ruthenium [P6$_{3}$/mmc, hexagonal], complex of an interstitial O atom and a substitutional S_Ru defect, 96-site supercell, 4.13 Å apart, sharing 1 host neighbour, O beside 4 Ru; RPBE on rescaled r2SCAN geometries (remark: not checked against measurements; the interaction reaches far, so further shells and periodic images may matter); binding energy E$_{b}$ (positive values indicate an attractive interaction) 0.692 eV
rhodium metal [Fm-3m, cubic], Ti_Rh-H_i pair, 108-site supercell, 4.27 Å apart, sharing 1 host neighbour, H beside 6 Rh; DFT (r2SCAN) (remark: not checked against measurements); binding energy E$_{b}$ (positive values indicate an attractive interaction) 0.019 eV
single Cd atom on unsupported 1H-phase MoTe$_{2}$ monolayer with one Mo atom removed; rev-vdW-DF2 on r2SCAN+rVV10 geometries (remark: the same calculation in r2SCAN+rVV10 missed its lab check); adsorption energy at the most stable site, relative to the isolated atom (positive = bound) 1.08 eV; transition-state energy for penetration relative to the free atom 0.04 eV; energy of the lowest-energy site referenced to the adatom on the pristine sheet -0.91 eV; E$_{TS}$ for penetration vs. adatom on the pristine sheet 0.21 eV
one O atom on free-standing graphene with a single C vacancy whose 3 rim atoms are replaced by N; RPBE-D3(0) on r2SCAN+rVV10 geometries (remark: barely checked against measurements); E$_{b}$ (most stable site, vs. free atom, positive when bound) 2.96 eV; deepest-site energy referenced to half the gas-phase O$_{2}$ energy, negative if favorable -0.07 eV; energy of the deepest site relative to adsorption on the pristine sheet -1.14 eV